Simulation summary

PET-OMat-S (machine-learned potential) run on Ni3Sc2Si in P6_3/mmc (remark: without LO-TO splitting) finished: highest zone-center phonon = 377 cm-1
AM05 run on Mn4Ti6ZrHf in I4/mmm finished: density of states within about 0.4 eV of the Fermi level = 1.242 states/eV per atom
HSE06 run on Ga2SSe2 in Cc, neutral S vacancy, 30-atom cell finished: mean outward shift of the defect site's first shell of neighbours = -0.385 Å, largest shift of a host atom = 0.495 Å
SevenNet-0 (machine-learned potential) run on Fe6MgP4 in P-6m2 finished: bulk modulus = 139 GPa